Simulation summary

the gas-phase dissociative ionization e⁻ + Se(NEtMe)2 → Se(NEtMe)⁺ + NEtMe + 2 e⁻; B2GP-PLYP-D3(BJ)//ωB97X-D3(BJ) (remark: not checked against measurements); thermodynamic energy threshold E_thr at 0 K: 9.26 eV
the gas-phase dissociative ionization e⁻ + TiCl4(AsH3) → TiCl4 + AsH3⁺ + 2 e⁻; CCSD(T)//ωB97X-D3(BJ) (remark: not checked against measurements; some of this molecule's thresholds have a large triples correction); thermodynamic energy threshold E_thr at 0 K: 9.71 eV
gas-phase dissociative ionization e⁻ + BMe2(SMe) → BMe2 + SMe⁺ (rearranged) + 2 e⁻; r²SCAN-D4//ωB97X-D3(BJ) (remark: not checked against measurements); thermodynamic energy threshold E_thr at 0 K: 12.33 eV
gas-phase ion-pair formation e⁻ + AsMe2(SiMe3) → AsMe2⁻ + SiMe3⁺ + e⁻; PBE0-D3(BJ)//ωB97X-D3(BJ) (remark: not checked against measurements); thermodynamic energy threshold E_thr at 0 K: 8.44 eV
the gas-phase dissociative electron attachment e⁻ + Ta(NtBu)(OH) → Ta(NtBu) + OH⁻; CCSD(T)//ωB97X-D3(BJ) (remark: not checked against measurements); thermodynamic energy threshold E_thr at 0 K: 3.34 eV
gas-phase ion-pair formation e⁻ + Hf(iPr)(NMe2)3 → Hf(iPr)(NMe2)2⁺ (rearranged) + NMe2⁻ + e⁻; r²SCAN-D4//ωB97X-D3(BJ) (remark: not checked against measurements); thermodynamic energy threshold E_thr at 0 K: 8.88 eV
gas-phase DEA to Y(iPr)Cl2 giving YCl2⁻ + the isopropyl radical; ωB97M-V//ωB97X-D3(BJ) (remark: not checked against measurements); thermodynamic energy threshold E_thr at 0 K: 1.07 eV
gas-phase dissociative electron attachment e⁻ + Zr(NMe2)3(SMe) → Zr(NMe2)2(SMe)⁻ + NMe2; B2GP-PLYP-D3(BJ)//ωB97X-D3(BJ) (remark: not checked against measurements; a ground state's spin is unsure); thermodynamic energy threshold E_thr at 0 K: 3.67 eV
gas-phase dissociative ionization e⁻ + WO2Et2 → W(O)Et2 + O⁺ + 2 e⁻; CCSD(T)//ωB97X-D3(BJ) (remark: not checked against measurements; a ground state's spin is unsure); thermodynamic energy threshold E_thr at 0 K: 21.16 eV
the gas-phase dissociative ionization e⁻ + LaCl2(OiPr) → LaCl(OiPr) + Cl⁺ + 2 e⁻; CCSD(T)//ωB97X-D3(BJ) (remark: not checked against measurements); thermodynamic energy threshold E_thr at 0 K: 18.14 eV
formation of the WF4⁺/NH2⁻ ion pair in electron collisions with free WF4(NH2) molecules; CCSD(T)//ωB97X-D3(BJ) (remark: not checked against measurements); thermodynamic energy threshold E_thr at 0 K: 11.92 eV
gas-phase dissociative electron attachment e⁻ + Mg(SiMe3)2 → Mg(SiMe3)⁻ + SiMe3; PBE0-D3(BJ)//ωB97X-D3(BJ) (remark: not checked against measurements); thermodynamic energy threshold E_thr at 0 K: 1.30 eV
gas-phase electron-impact dissociative ionization Cr(CO)5(PF3) + e⁻ → CO⁺ + Cr(CO)4(PF3) + 2e⁻; PBE0-D3(BJ)//ωB97X-D3(BJ) (remark: not checked against measurements); thermodynamic energy threshold E_thr at 0 K: 15.93 eV
gas-phase dissociative ionization e⁻ + SbH(iPr)2 → Sb(iPr)2⁺ + H + 2 e⁻; PBE0-D3(BJ)//ωB97X-D3(BJ) (remark: not checked against measurements); thermodynamic energy threshold E_thr at 0 K: 9.77 eV
the gas-phase dissociative electron attachment e⁻ + TiCl4(py) → TiCl3(py) + Cl⁻, py: pyridine; r²SCAN-D4//ωB97X-D3(BJ) (remark: not checked against measurements); thermodynamic energy threshold E_thr at 0 K: -0.13 eV
gas-phase ion-pair formation e⁻ + CoCp(CO)(thf) → CoCp(CO)⁻ + THF⁺ + e⁻, thf: tetrahydrofuran; ωB97M-V//ωB97X-D3(BJ) (remark: not checked against measurements; a ground state's spin is unsure; spin-contaminated); thermodynamic energy threshold E_thr at 0 K: 8.89 eV
gas-phase ion-pair formation e⁻ + ScEt3 → ScEt2⁺ (rearranged) + C2H5⁻ + e⁻; r²SCAN-D4//ωB97X-D3(BJ) (remark: not checked against measurements); thermodynamic energy threshold E_thr at 0 K: 8.34 eV
gas-phase dissociative ionization e⁻ + Sc(NH2)(OEt)2 → Sc(NH2)(OEt) + OEt⁺ (rearranged) + 2 e⁻; ωB97M-V//ωB97X-D3(BJ) (remark: not checked against measurements); thermodynamic energy threshold E_thr at 0 K: 11.24 eV
gas-phase dissociative attachment (e + W(PF3)4 → PF3⁻ + W(PF3)3); B2GP-PLYP-D3(BJ)//ωB97X-D3(BJ) (remark: not checked against measurements); thermodynamic energy threshold E_thr at 0 K: 2.29 eV
gas-phase ion-pair formation e⁻ + Ta(NMe2) → Ta⁻ + NMe2⁺ (rearranged) + e⁻; ωB97M-V//ωB97X-D3(BJ) (remark: not checked against measurements; an atom's spin-orbit lowering may be too small); thermodynamic energy threshold E_thr at 0 K: 9.38 eV
gas-phase dissociative ionization e⁻ + SiF3(OSiMe3) → SiF2(OSiMe3)⁺ (rearranged) + F + 2 e⁻; CCSD(T)//ωB97X-D3(BJ) (remark: not checked against measurements); thermodynamic energy threshold E_thr at 0 K: 13.09 eV
gas-phase ion-pair formation e⁻ + W(CO)5(thf) → W(CO)4(thf)⁻ + CO⁺ + e⁻, thf: tetrahydrofuran; r²SCAN-D4//ωB97X-D3(BJ) (remark: not checked against measurements); thermodynamic energy threshold E_thr at 0 K: 14.36 eV
gas-phase dissociative ionization e⁻ + MnCp(CO)2(NH3) → Mn(CO)2(NH3) + Cp⁺ + 2 e⁻; PBE0-D3(BJ)//ωB97X-D3(BJ) (remark: not checked against measurements; the double hybrid and the other functionals disagree); thermodynamic energy threshold E_thr at 0 K: 11.87 eV
gas-phase dissociative electron attachment e⁻ + SeMe(NHtBu) → SeMe + NHtBu⁻; CCSD(T)//ωB97X-D3(BJ) (remark: not checked against measurements); thermodynamic energy threshold E_thr at 0 K: 1.52 eV